First-principles data

When Na3SbSe2S2 [Fmm2] is calculated with PBE0, the calculated band gap is 3.1 eV. When a neutral Al vacancy in BaAl2 [Fd-3m] (24-atom cell) is calculated with r2SCAN, the mean radial displacement of the defect's first coordination shell (positive outward) is 0.184 Å and the largest atomic shift in the host crystal is 0.211 Å.